Simulation summary

formula & symmetry & case & functional & remark & result \\
\hline
BaAu2O4 & #88 & point defect H_i & r2SCAN with HSE06 band edges & further charges may be stable & transition level (+/−) above E_v 2.10 eV; transition level (+/−) below E_c 1.00 eV \\
Mg2CdZnSe4 & #121 & point defect Vac_Mg & HSE06 & further charges may be stable & transition level (2+/0) above E_v 0.68 eV; transition level (2+/0) below E_c 2.04 eV; transition level (0/2−) above E_v 1.22 eV; transition level (0/2−) below E_c 1.49 eV \\